Calculated properties

Calculations on dicobalt hexacarbonyl tert-butylacetylene adsorbed on Si(111), with one Cl on each top Si atom (molecular adsorption, coverage 0.87 nm⁻²) with HSE06-D3//r2SCAN+rVV10 (remark: not checked against measurements) yield an adsorption energy (negative if bound) of -0.77 eV.
Calculations on NH3 on the (10-15) face of ruthenium precovered by N,N′-dimethylacetamidinate at 2.4 per nm² (1.69 nm² cell, Me-amd: N,N'-dimethylacetamidinate) with optB88-vdW//rev-vdW-DF2 (remark: the same calculation in rev-vdW-DF2 missed its lab check on clean surfaces) yield an adsorption energy (negative if bound) of -0.95 eV.
Calculations on CH3OH adsorbed on the Ir(111) surface precovered with 3.9 × 10^14 CO/cm² (supercell area of 1.03 nm²) with optB88-vdW//rev-vdW-DF2 (remark: the same calculation in rev-vdW-DF2 missed its lab check on clean surfaces) yield an adsorption energy (negative if bound) of -0.62 eV and a change in adsorption energy from the clean surface (positive if weaker) of 0.11 eV.
Calculations on aniline adsorbed on β-Si3N4(10-10) with 4.5 NH2 and 4.5 NH per nm² (coverage 0.76 per nm², intact) with RPBE-D3//r2SCAN+rVV10 (remark: not checked against measurements) yield an adsorption energy (negative if bound) of -0.88 eV.
Calculations on (CH3)2NNH2 adsorbed on Mo(110) precovered with 2.3 (Cp) per nm² (1.75 nm² cell) with r2SCAN+rVV10//rev-vdW-DF2 (remark: the same calculation in rev-vdW-DF2 missed its lab check on clean surfaces) yield an adsorption energy (negative if bound) of -1.25 eV.
Calculations on Ti(NMe2)4 adsorbed on GaN(0001), with OH on three in four of the top Ga atoms and H2O on the rest (molecular adsorption, coverage 0.95 nm⁻²) with HSE06-D3//r2SCAN+rVV10 (remark: not checked against measurements; the slab has an unscreened polarization field; the surface is metastable, as it has a lower form; at best metastable, as a reacted form is lower in r2SCAN+rVV10) yield an adsorption energy (negative if bound) of -0.79 eV.
With optB88-vdW//rev-vdW-DF2, we obtain for cyclo-CH2CH2CH2CH2CH2CH2 adsorbed on Rh(100) (remark: the same calculation in rev-vdW-DF2 missed its lab check) an adsorption energy (negative if bound) of -0.84 eV and a formation energy (against CH4(g) and H2(g)) of 2.99 eV.
With r2SCAN+rVV10//rev-vdW-DF2, we obtain for SiH3OCH(CH3)2 adsorbed on the (131) surface of C54-phase TiSi2 with mixed Si/Ti termination (lattice parameters a < b < c) (remark: the same calculation in rev-vdW-DF2 missed its lab check; some starts fell apart, so it may be short-lived) an adsorption energy (negative if bound) of -2.02 eV and a formation energy (against CH4(g), H2O(g), SiH4(g) and H2(g)) of -0.35 eV.
With r2SCAN+rVV10//rev-vdW-DF2, we obtain for Co(iPr-dad)2 adsorbed on Si-terminated CoSi2(111) precovered with 6.1 H per nm² (1.49 nm² cell, iPr-dad: 1,4-diisopropyl-1,4-diazabutadiene) (remark: the same calculation in rev-vdW-DF2 missed its lab check on clean surfaces) an adsorption energy (negative if bound) of -1.42 eV and a change in adsorption energy from the clean surface (positive if weaker) of 0.03 eV.